Computed values

PET-MAD-S 1.6 (machine-learned potential) predicts that the indium gallium aluminum antimonide In2Ga3AlSb6 (space group Cm, no. 8) (remark: without LO-TO splitting) has a top zone-centre optical mode of 314 1/cm.